Calculated properties

* an extra F atom in amorphous Mo2C, in one cell, at the highest saddle of the easiest endless path, with nearby atoms Mo 2.04, Mo 2.12, Mo 2.28, C 2.30, Mo 2.50, Mo 2.58 Å away: DFT-r2SCAN (remark: a learned potential made the glass) imaginary vibrational frequency of F in the fixed host (lowest of three modes) 115 cm⁻¹, ν_2 of F (fixed host, ν_1 ≤ ν_2 ≤ ν_3) 331 cm^-1, highest of the three local vibrational mode (LVM) frequencies of F in the frozen host 557 cm^-1